Calculated properties

| Compound | Space group | System | Theory | Specific surface energy [J m⁻²] |
|---|---|---|---|---|
| epsilon-Fe2N-type W2C | - | (10-11) slab | r2SCAN | 2.94 |
| Na2OsO4 | P-62m | (10-10) surface | r2SCAN+rVV10 | 0.61 |
| Li2BeI4 | I-4 | (103) surface | r2SCAN+rVV10 | 0.23 |
| CaNi4P3 | P4/mmm | (101) slab, no spin | r2SCAN | 1.19 |
| Fe7Al12 | P-1 | (01-1) slab | PBEsol | 2.00 |
| Th2C | Fd-3m | (100) surface | r2SCAN | 1.04 |
| CaPd3P2 | C2/m | (201) surface | r2SCAN | 1.01 |
| CsCl-type ScAl | - | (211) slab | PBEsol | 1.58 |